DFT results

Compound & System & Method & Remark & Absolute IR intensity A per cell (E-field perpendicular to the surface) [km/mol] \\
\hline
hydroxylated α-cristobalite SiO$_{2}$(101) (single silanols, 4.9 OH/nm²) & band of the torsion of OH bonded to Si (one mode per cell) at the reacting site after the step O-HfCl3* + NH3 → O-HfCl2(NH2)* + HCl (earlier: HfCl4 binds at O-H and loses Cl as HCl), 1.6 nm² supercell & r2SCAN+rVV10 & not checked against measurements; the product may have lower forms & 0.3 \\
clean Si(001)-(2×1) surface & band of the antisymmetric Si-H stretch of SiH3 bonded to Ge (2 modes per cell) at the reacting site after the step SiH4(g) → SiH3* + H* (at neighbouring atoms of two dimers in one row (bare Si and bare Ge)), 2.4 nm² supercell & r2SCAN+rVV10 & not checked against measurements; this method's intensities are noisy on Si and Ge, and weak ones by twofold or more; the product may have lower forms & 11 \\